Crystal & Symmetry & Method & Remark & Result & experiment \\
\hline
Li2ScBO4 & I-4 & PBEsol & - & elastic stiffness c33 130.4 GPa; elastic stiffness c44 61.77 GPa; Poisson's ratio from the Hill-averaged bulk and shear moduli 0.318; longitudinal sound speed in the polycrystalline material 7.373 km s⁻¹; transverse acoustic velocity v_T in polycrystalline form 3.812 km s⁻¹; Debye characteristic temperature from elastic data 597.0 K & - \\
Ta8Ge3C & P422 & PBEsol & - & elastic stiffness c33 295.6 GPa; elastic stiffness c44 110.0 GPa; Poisson's ratio from the Hill-averaged bulk and shear moduli 0.299; longitudinal sound speed in the polycrystalline material 4.940 km s⁻¹; transverse acoustic velocity v_T in polycrystalline form 2.644 km s⁻¹; Debye characteristic temperature from elastic data 352.1 K & - \\
Pt5Sn & P-62m & HSE06 & - & elastic stiffness c33 319.5 GPa; elastic stiffness c44 26.04 GPa; Poisson's ratio from the Hill-averaged bulk and shear moduli 0.416; longitudinal sound speed in the polycrystalline material 3.933 km s⁻¹; transverse acoustic velocity v_T in polycrystalline form 1.495 km s⁻¹; Debye characteristic temperature from elastic data 200.9 K & - \\
Hf2Ta3NbN6 & P-6m2 & PBEsol & - & elastic stiffness c33 649.4 GPa; elastic stiffness c44 175.5 GPa; Poisson's ratio from the Hill-averaged bulk and shear moduli 0.246; longitudinal sound speed in the polycrystalline material 6.541 km s⁻¹; transverse acoustic velocity v_T in polycrystalline form 3.794 km s⁻¹; Debye characteristic temperature from elastic data 568.4 K & - \\
TiTaRuAl5 & P4/mmm & PBEsol & - & elastic stiffness c33 230.8 GPa; elastic stiffness c44 90.19 GPa; Poisson's ratio from the Hill-averaged bulk and shear moduli 0.285 & - \\
Cs2HgGeSe4 & I-42m & PBEsol & - & elastic stiffness c33 72.84 GPa; elastic stiffness c44 5.51 GPa; highest phonon frequency at q = 0 for the cell used in the calculation 263.1 cm-1; Poisson's ratio from the Hill-averaged bulk and shear moduli 0.316; longitudinal sound speed in the polycrystalline material 2.405 km s⁻¹; transverse acoustic velocity v_T in polycrystalline form 1.249 km s⁻¹ & - \\
ordered Mg0.4Zn0.6Se & I4/mmm & PBEsol & - & elastic stiffness c33 128.2 GPa; elastic stiffness c44 39.68 GPa; Poisson's ratio from the Hill-averaged bulk and shear moduli 0.264; longitudinal sound speed in the polycrystalline material 4.807 km s⁻¹; transverse acoustic velocity v_T in polycrystalline form 2.721 km s⁻¹; Debye characteristic temperature from elastic data 337.1 K & - \\
Cd3Al2Se6 & R3 & PBEsol & - & elastic stiffness c33 74.19 GPa; elastic stiffness c44 14.68 GPa; highest phonon frequency at q = 0 for the cell used in the calculation 350.7 cm-1; Poisson's ratio from the Hill-averaged bulk and shear moduli 0.309; longitudinal sound speed in the polycrystalline material 3.369 km s⁻¹; transverse acoustic velocity v_T in polycrystalline form 1.772 km s⁻¹ & - \\
RhNi3Zn4 & P4/mmm & PBEsol & - & elastic stiffness c33 220.4 GPa; elastic stiffness c44 121.3 GPa; Poisson's ratio from the Hill-averaged bulk and shear moduli 0.334; longitudinal sound speed in the polycrystalline material 5.345 km s⁻¹; transverse acoustic velocity v_T in polycrystalline form 2.667 km s⁻¹; Debye characteristic temperature from elastic data 389.9 K & - \\
LaPdAgGa2 & I-4m2 & PBEsol & - & elastic stiffness c33 115.5 GPa; elastic stiffness c44 30.70 GPa; Poisson's ratio from the Hill-averaged bulk and shear moduli 0.399; longitudinal sound speed in the polycrystalline material 3.872 km s⁻¹; transverse acoustic velocity v_T in polycrystalline form 1.587 km s⁻¹; Debye characteristic temperature from elastic data 197.8 K & - \\
BaInBO3F2 & P63/m & PBEsol & - & elastic stiffness c33 87.91 GPa; elastic stiffness c44 32.09 GPa; Poisson's ratio from the Hill-averaged bulk and shear moduli 0.303; longitudinal sound speed in the polycrystalline material 4.459 km s⁻¹; transverse acoustic velocity v_T in polycrystalline form 2.370 km s⁻¹; Debye characteristic temperature from elastic data 334.2 K & - \\
Ti2Ru3Ni & R-3m & PBEsol & - & elastic stiffness c33 380.8 GPa; elastic stiffness c44 88.15 GPa; direction-averaged ω_p 3.377 eV; Drude ħω_p (ab-plane component) 3.480 eV; ħω_p,c 3.160 eV; direction-averaged ρλ 9.548 10⁻¹⁶ Ω m² & - \\
Co2NiSn4 & R-3m & PBEsol & - & elastic stiffness c33 178.7 GPa; elastic stiffness c44 82.96 GPa; Poisson's ratio from the Hill-averaged bulk and shear moduli 0.305; longitudinal sound speed in the polycrystalline material 4.712 km s⁻¹; transverse acoustic velocity v_T in polycrystalline form 2.497 km s⁻¹; Debye characteristic temperature from elastic data 318.9 K & - \\
NbAgAu & P63/mmc & HSE06 & - & elastic stiffness c33 403.4 GPa; elastic stiffness c44 40.24 GPa; Poisson's ratio from the Hill-averaged bulk and shear moduli 0.317; longitudinal sound speed in the polycrystalline material 4.516 km s⁻¹; transverse acoustic velocity v_T in polycrystalline form 2.339 km s⁻¹; Debye characteristic temperature from elastic data 302.7 K & - \\
MgRu2ZnGa2 & P-3m1 & PBEsol & - & elastic stiffness c33 264.2 GPa; elastic stiffness c44 29.90 GPa; direction-averaged ω_p 4.509 eV; Drude ħω_p (ab-plane component) 5.165 eV; ħω_p,c 2.763 eV; direction-averaged ρλ 13.40 10⁻¹⁶ Ω m² & - \\
Cd2Al2S2Se3 & P-3m1 & LDA & - & elastic stiffness c33 53.75 GPa; elastic stiffness c44 13.21 GPa; Poisson's ratio from the Hill-averaged bulk and shear moduli 0.292 & - \\
Al4NP2Sb & P3m1 & PBEsol & - & elastic stiffness c33 165.7 GPa; elastic stiffness c44 28.43 GPa; Poisson's ratio from the Hill-averaged bulk and shear moduli 0.383; empirical-model Hv 3.104 GPa; longitudinal sound speed in the polycrystalline material 5.775 km s⁻¹; transverse acoustic velocity v_T in polycrystalline form 2.517 km s⁻¹ & - \\
FeIr2Al3 & P4/mmm & PBEsol & - & elastic stiffness c33 395.6 GPa; elastic stiffness c44 143.4 GPa; maximum local spin moment 0.096 μB; Poisson's ratio from the Hill-averaged bulk and shear moduli 0.254; longitudinal sound speed in the polycrystalline material 6.014 km s⁻¹; transverse acoustic velocity v_T in polycrystalline form 3.455 km s⁻¹ & - \\
Nb4CuGaC2 & P-6m2 & PBEsol & - & elastic stiffness c33 288.1 GPa; elastic stiffness c44 110.6 GPa; Poisson's ratio from the Hill-averaged bulk and shear moduli 0.277; longitudinal sound speed in the polycrystalline material 6.480 km s⁻¹; transverse acoustic velocity v_T in polycrystalline form 3.600 km s⁻¹; Debye characteristic temperature from elastic data 496.3 K & - \\
ordered PbGe0.5Sn0.5 & R-3m & LDA & - & elastic stiffness c33 76.92 GPa; elastic stiffness c44 19.35 GPa; Poisson's ratio from the Hill-averaged bulk and shear moduli 0.282; longitudinal sound speed in the polycrystalline material 3.014 km s⁻¹; transverse acoustic velocity v_T in polycrystalline form 1.660 km s⁻¹; Debye characteristic temperature from elastic data 173.2 K & - \\
MoTaSe4 & P-6m2 & HSE06+D3(BJ) & - & elastic stiffness c33 87.63 GPa; elastic stiffness c44 22.59 GPa; Poisson's ratio from the Hill-averaged bulk and shear moduli 0.227 & - \\
Ca2CdNSb & P4/mmm & HSE06 & - & elastic stiffness c33 130.6 GPa; elastic stiffness c44 54.55 GPa; Poisson's ratio from the Hill-averaged bulk and shear moduli 0.208; longitudinal sound speed in the polycrystalline material 5.101 km s⁻¹; transverse acoustic velocity v_T in polycrystalline form 3.098 km s⁻¹; Debye characteristic temperature from elastic data 366.3 K & - \\
Ge2S3 & C2/m & rVV10 & doubtful: it relaxed to a cell whose proportions differ from the given one's by over 8% & elastic stiffness c33 45.35 GPa; elastic stiffness c44 5.57 GPa; Poisson's ratio from the Hill-averaged bulk and shear moduli 0.356 & Ge2S3 (amorphous): Poisson's ratio = 0.244 (glass) \\
Ti3Fe2Zn & P4/mmm & PBEsol & - & elastic stiffness c33 229.9 GPa; elastic stiffness c44 74.72 GPa; Poisson's ratio from the Hill-averaged bulk and shear moduli 0.305; longitudinal sound speed in the polycrystalline material 6.431 km s⁻¹; transverse acoustic velocity v_T in polycrystalline form 3.408 km s⁻¹; Debye characteristic temperature from elastic data 479.4 K & - \\
TaMoPt6 & P-6m2 & PBEsol & - & elastic stiffness c33 471.8 GPa; elastic stiffness c44 87.00 GPa; Poisson's ratio from the Hill-averaged bulk and shear moduli 0.329; longitudinal sound speed in the polycrystalline material 4.750 km s⁻¹; transverse acoustic velocity v_T in polycrystalline form 2.396 km s⁻¹; Debye characteristic temperature from elastic data 322.9 K & - \\
NaICl6 & R-3 & PBEsol & - & elastic stiffness c33 22.54 GPa; elastic stiffness c44 6.26 GPa; Poisson's ratio from the Hill-averaged bulk and shear moduli 0.298; longitudinal sound speed in the polycrystalline material 2.642 km s⁻¹; transverse acoustic velocity v_T in polycrystalline form 1.418 km s⁻¹; Debye characteristic temperature from elastic data 156.3 K & - \\
ZrNbAlC & P63mc & PBEsol & - & elastic stiffness c33 256.4 GPa; elastic stiffness c44 121.2 GPa; Poisson's ratio from the Hill-averaged bulk and shear moduli 0.222; longitudinal sound speed in the polycrystalline material 7.121 km s⁻¹; transverse acoustic velocity v_T in polycrystalline form 4.255 km s⁻¹; Debye characteristic temperature from elastic data 562.1 K & - \\
CaYPd4Zn2 & P-6m2 & PBEsol & - & elastic stiffness c33 111.6 GPa; elastic stiffness c44 34.08 GPa; Poisson's ratio from the Hill-averaged bulk and shear moduli 0.322; longitudinal sound speed in the polycrystalline material 4.198 km s⁻¹; transverse acoustic velocity v_T in polycrystalline form 2.149 km s⁻¹; Debye characteristic temperature from elastic data 272.1 K & - \\
Ti2Pd2Au2InAl & P-4m2 & PBEsol & - & elastic stiffness c33 175.4 GPa; elastic stiffness c44 73.53 GPa; Poisson's ratio from the Hill-averaged bulk and shear moduli 0.398; longitudinal sound speed in the polycrystalline material 4.333 km s⁻¹; transverse acoustic velocity v_T in polycrystalline form 1.785 km s⁻¹; Debye characteristic temperature from elastic data 237.9 K & - \\
Ti3MoGe2 & P-3m1 & PBEsol & - & elastic stiffness c33 331.0 GPa; elastic stiffness c44 37.16 GPa; direction-averaged ω_p 3.379 eV; Drude ħω_p (ab-plane component) 2.908 eV; ħω_p,c 4.164 eV; direction-averaged ρλ 13.15 10⁻¹⁶ Ω m² & - \\
TiNi2Al & P63/mmc & PBEsol & - & elastic stiffness c33 290.4 GPa; elastic stiffness c44 42.48 GPa; Poisson's ratio from the Hill-averaged bulk and shear moduli 0.329; longitudinal sound speed in the polycrystalline material 6.485 km s⁻¹; transverse acoustic velocity v_T in polycrystalline form 3.277 km s⁻¹; Debye characteristic temperature from elastic data 466.1 K & TiNi2Al (Heusler, Fm-3m): Debye temperature = 411 K \\
TiVZn4 & P4/mmm & HSE06 & - & elastic stiffness c33 144.2 GPa; elastic stiffness c44 102.7 GPa; Poisson's ratio from the Hill-averaged bulk and shear moduli 0.264; longitudinal sound speed in the polycrystalline material 5.325 km s⁻¹; transverse acoustic velocity v_T in polycrystalline form 3.016 km s⁻¹; Debye characteristic temperature from elastic data 410.5 K & - \\